Q: What does HSE06 on r2SCAN geometries give for an O atom (bonded to 2 Ga and 1 Zn at 1.83 to 2.01 Å) in low-density a-InGaZnO4 model with ρ = 5.24 g·cm⁻³ (sample 7, generated by quenching, no defect introduced) (remark: such values missed their lab check; a learned potential made the glass)?
A: The nuclear quadrupole coupling constant C_Q of ¹⁷O is 5.26 MHz.